{"compound": "LaYSn2Sb2O12", "space_group": "P31m", "method": "B1WC", "remark": "doubtful: it includes the strain energy of another functional's geometry", "mixing energy relative to LaSnSbO6 and YSnSbO6 in the P-31m structure [meV per atom]": -0.418}